DFT results

The reaction O-H* + SiMe(NMe2)3 → O-SiMe(NMe2)2* + HNMe2 (SiMe(NMe2)3 = tris(dimethylamino)(methyl)silane) on amorphous SiO2 with a methylated surface, used as a model of SiOCH, having 2.8 Si-CH3 and 1.4 OH per square nanometer (1.45 nm² slab cell, gas phase at 10 Pa) was studied in transition-state theory on ωB97M-V//r²SCAN+rVV10 (remark: r2SCAN+rVV10 missed its lab check on sticking probabilities; one patch of a glass that a learned potential made; the slab may have a lower form), where its E_a(from adsorbed state, 250 °C) in the Arrhenius rate law equals 0.61 eV, its log10(k/s⁻¹) from the adsorbed state at 250 °C equals 4.7, its log10(k_rev/s⁻¹) at 250 °C equals -2.5 and its log10 γ (γ = reaction probability per collision) at 250 °C equals -6.1.